Calculated properties

Within rev-vdW-DF2, Cp adsorbed on Al-terminated θ-CuAl2(001) precovered with 10.9 Al per nm² (1.46 nm² cell) is found to have a minimum adsorbate–surface C–Al distance of 2.18 Å and a longest intra-adsorbate C-C bond length of 1.45 Å.
Within r2SCAN+rVV10, a 6-atom Ag cluster on α-cristobalite SiO2(101) with 4.9 F per nm² (lowest form found, unreacted with the surface) (remark: this method missed its lab check) is found to have a cluster binding energy per atom vs. separated adatoms on the surface (positive = bound) of 1.47 eV, an excess energy per atom relative to the bulk metal of 1.46 eV, an Eb = (E_slab + n E_atom − E_cluster/slab)/n of 1.71 eV, a fragmentation energy into adsorbed clusters of 4 and 2 atoms of 2.22 eV and a fragmentation energy into adsorbed clusters of 3 and 3 atoms of 3.32 eV.